{"formula": "AgZnGaSe3(110) surface", "sg": "#122", "xc": "r²SCAN+rVV10", "surface energy σ [J/m2]": 0.47}
{"formula": "Cu2CdSiSe3S(001) surface", "sg": "#8", "xc": "r²SCAN+rVV10", "surface energy σ [J/m2]": 0.46}
{"formula": "Fe11Ru5(100) surface", "sg": "#123", "xc": "DFT-r2SCAN", "surface energy σ [J/m2]": 2.73}
{"formula": "L21 Ni2TaAl(331) surface", "case": "no spin", "xc": "DFT-r2SCAN", "surface energy σ [J/m2]": 2.34}
{"formula": "Hf3Rh4Si4", "sg": "Immm", "case": "(001) surface", "xc": "DFT-r2SCAN", "surface energy σ [J/m2]": 2.16}
{"formula": "BaPbSi2O6(100) surface", "sg": "#63", "xc": "DFT-r2SCAN", "surface energy σ [J/m2]": 0.90}
{"formula": "Dy2Rh3Si(11-23) surface", "sg": "#166", "xc": "DFT-r2SCAN", "surface energy σ [J/m2]": 1.69}
{"formula": "TeSe3O(01-1) surface", "sg": "#1", "xc": "r²SCAN+rVV10", "remark": "may be polar", "surface energy σ [J/m2]": 0.31}
{"formula": "monoclinic indium germanate(111) surface", "xc": "DFT-r2SCAN", "surface energy σ [J/m2]": 1.06}
{"formula": "Rb2Nb3F9(010) surface", "sg": "#12", "xc": "DFT-r2SCAN", "surface energy σ [J/m2]": 0.15}
{"formula": "Nb5S8(0001) surface", "sg": "#194", "xc": "DFT-r2SCAN", "surface energy σ [J/m2]": 0.90}
{"formula": "PdTl2(101) surface", "sg": "#140", "xc": "DFT-r2SCAN", "surface energy σ [J/m2]": 0.53}